Calculated properties

The ligand transfer F* + TiCl4 → Cl* + TiFCl3, which hands Cl to a top Sc atom (originally bonded to 5 F; already with 1 Cl in place of as many F) on (100) ScF3 at the fivefold site (lateral cell area of 1.62 nm²) was studied in ωB97M-V//r²SCAN+rVV10 (remark: r2SCAN+rVV10 missed its lab check on barriers; a higher saddle may lie on the way; a lower path may exist; other bonds change too; the products lie above the transition state; the saddle covers only part of the step), where its ΔE‡ relative to the adsorbed state equals 0.11 eV, its ΔE_TS (relative to the separated reactants) equals -1.15 eV and its overall barrier height with desorption, max(E_j − E_i) for state j after state i equals 1.61 eV.